Calculated properties

4H-SiC in #186, vacancy-H pair (V_Si–Hᵢ), 4H polytype, charge 0, spin 3/2, on the hexagonal site of Si, about C3v symmetry, nucleus: Si with 4 C at 1.85 to 1.89 Å, 1.85 Å from the atom with the most spin, mean of 3 alike by HSE06 (remark: a state with opposed spins is lower; not HSE06's ground state; the isotropic part lacks core polarization) → isotropic ²⁹Si hyperfine coupling a 10.6 MHz, axial ²⁹Si hyperfine coupling b (A∥ = a + 2b) 0.13 MHz
Si, Sc substitutional, charge 0, spin 1/2, about Cs symmetry, nucleus: Si with 4 Si at 2.35 to 2.36 Å, 7.19 Å from the atom with the most spin by HSE06 (remark: sensitive to the k-mesh; the isotropic part lacks core polarization) → isotropic ²⁹Si hyperfine coupling a -3.90 MHz, axial ²⁹Si hyperfine coupling b (A∥ = a + 2b) -1.17 MHz